According to DD-RSH-CAM, the point defect Ni_{i} in ordered AlSb0.75As0.25 (P-43m) (ordered phase of the alloy) has a distance from the Ni atom to its nearest neighbour, Al (charge +2) of 2.81 Å and a distance from the Ni atom to its nearest neighbour, Al (charge +1) of 2.74 Å.